First-principles data

With WC, we obtain for the (10-10) surface of Sc4Ru3Ga (space group R-3m) (3.9 Å film) (remark: doubtful: it includes the strain energy of another functional's geometry) an E_surf of 1.9 J/m².